Calculated properties

Crystal	Symmetry	System	Functional	Remark	Result
KNaLi2Se2	P4mm	-	SevenNet-l3i5 (machine-learned potential)	-	lowest zone-centre optic mode frequency (negative when imaginary) 81.88 cm-1
trigonal InAl2PSb2	P3m1, No. 156	-	DFT-r2SCAN	-	lowest zone-centre optic mode frequency (negative when imaginary) 40.25 cm-1; average lattice thermal conductivity at 300 K 14.90 W/mK; 300 K lattice thermal conductivity (LTC) transverse to the c axis 17.22 W/mK; c-axis phonon thermal conductivity κ_ph at T = 300 K 10.27 W/mK; mean κ_lat of the monoisotopic crystal at T = 300 K 15.08 W/mK
orthorhombic Al2B3N4As	Imm2, No. 44	-	DFT-r2SCAN	-	density ρ 3.962 g/cm^3; ⟨d_NN⟩ 1.770 Å; a-axis length 2.937 Å; b-axis lattice constant 2.944 Å; c 21.07 Å; ⟨d⟩ from the As site to its 4 NNs 1.969 Å
trigonal InGa3NSb3	P3m1, No. 156	-	DFT-r2SCAN	-	average volume per atom 25.9 Å3/atom
cubic MgHfPdIn	F-43m, No. 216	-	DFT-PBEsol	-	density of states N(E) averaged over approximately E_F ± 0.2 eV 0.413 states/eV per atom; arithmetic mean of the Voigt and Reuss shear moduli 29.61 GPa; modulus of elasticity (Hill average) 81.45 GPa; C11 123.1 GPa; C12 101.8 GPa; C44 56.99 GPa
trigonal ordered Ba0.5Sr0.5AlGaO4	P-3, No. 147	(0001) in-plane biaxial strain of -0.5%	DFT-HSE06	-	computed VBM–CBM gap 5.44 eV
hexagonal TiCd2	P6/mmm, No. 191	-	DFT-PBEsol	-	unscreened plasma energy in the basal plane 2.433 eV; bare c-axis plasma frequency ω_p,c 5.528 eV; directionally averaged resistivity–mean free path product 11.18 10⁻¹⁶ Ω m²; resistivity–mean free path product in the basal plane 24.39 10⁻¹⁶ Ω m²; out-of-plane (c-axis) ρλ product 5.368 10⁻¹⁶ Ω m²; VRH Poisson's ratio 0.286
monoclinic Ba3MoO6	C2/m, No. 12	-	HISS+SOC	-	lowest zone-centre optic mode frequency (negative when imaginary) 69.22 cm-1
trigonal InBNP	P3m1, No. 156	pressurized to 2.5 GPa	DFT-r2SCAN	without LO-TO splitting	ω_max(Γ) 931 cm-1
trigonal Mo2IrAl9	P312, No. 149	-	vdW-DF-C09	doubtful: it includes the strain energy of another functional's geometry	formation energy from the elements -0.26 eV/atom
cubic Pd2Si (palladium silicide)	Fm-3m, No. 225	-	DFT-PBEsol	-	bulk elastic modulus 182 GPa
zinc-blende MgSe	F-43m	-1.5% biaxial strain in the (001) plane	r2SCAN+D3(BJ)	-	strain energy per atom 1.757 meV atom⁻¹; mean in-plane stress σ_∥ (positive = tensile) -0.741 GPa
KB3S5	P1	-	DFT-HSE06	-	a-axis length 5.473 Å; b-axis lattice constant 6.059 Å; density ρ 1.999 g/cm^3; ⟨d_NN⟩ 1.979 Å; smallest first-neighbour distance of boron 1.764 Å; maximum first-shell bond length around boron 1.947 Å
monoclinic CaPtAs2O8	C2/m, No. 12	(001) in-plane biaxial strain of +2%	r2SCAN+SOC	-	strain energy per atom 4.027 meV atom⁻¹; mean in-plane stress σ_∥ (positive = tensile) 2.473 GPa
trigonal Cd2HgZn3Se6	P3m1, No. 156	-	EV93	doubtful	mean high-frequency relative permittivity 7.088; polarization-averaged long-wavelength refractive index 2.662
hexagonal Hf5ZrO6	P-6, No. 174	+1.5% [1-100]/[0001] shear strain	DFT-r2SCAN	-	computed VBM–CBM gap 0.00 eV